## CdZn2S3 (I-4m2), (100) surface, 7.9 Å film
LDA results
ionization potential: 6.03 eV